r²SCAN+rVV10 predicts that tetragonal Rb5AuBr4 in I4/mmm has a cell volume per atom of 40 Å³ per atom.
r²SCAN gives Ca2ZnAl7 in P4mm an imaginary part of the dielectric constant due to interband transitions at 0.5 eV of 40, an imaginary part of the dielectric constant due to interband transitions at 0.75 eV of 31, an imaginary part of the dielectric constant due to interband transitions at 1 eV of 25, an imaginary part of the dielectric constant due to interband transitions at 1.25 eV of 24, an imaginary part of the dielectric constant due to interband transitions at 1.5 eV of 22 and an imaginary part of the dielectric constant due to interband transitions at 2 eV of 34.
r²SCAN predicts that tetragonal Sr2AuIn8 in P4/mmm has a n(Au 5d) per atom summed over filled states of 9.5, a centroid of the occupied Au 5d PDOS (E_F = 0) of -5.38 eV, a n(In 5s) per atom summed over filled states of 1.3, a centroid of the occupied In 5s PDOS (E_F = 0) of -5.15 eV, a n(In 5p) per atom summed over filled states of 2.1 and a centroid of the occupied In 5p PDOS (E_F = 0) of -2.76 eV.
r²SCAN predicts that cubic K2NaInH6 in Fm-3m has an electron density-of-states effective mass of 0.36 m_0, an effective DOS N_c (T = 300 K) of 5.4e+18 cm^-3, a CB1–CB2 separation of 3.69 eV, an effective mass (holes) of 0.83 m_0, a valence band DOS mass of 1.9 m_0 and an effective density of states for holes at T = 300 K of 6.6e+19 cm^-3.